Calculated properties

Compound, Space group, Functional, Remark, Enthalpy of mixing ΔH_mix from the R-3 end members ZnTiO₃ and HgTiO₃ [meV atom⁻¹]
ordered Zn₀.₅Hg₀.₅TiO₃, "R3, no. 146", MS2, doubtful: it includes the strain energy of another functional's geometry, 16.81